Computed values

At the HSE06 level, Al6MoO12 in R-3 shows a calculated E_g of 3.4 eV.

At the r²SCAN level, AlWSiON3 in P3m1 shows a calculated E_g of 2.1 eV.

According to HSE06, BaSrAuAs in F4̄3m has a calculated E_g of 0.8 eV.

According to r²SCAN, BeB₂O₄ in Pc has a calculated E_g of 9.1 eV.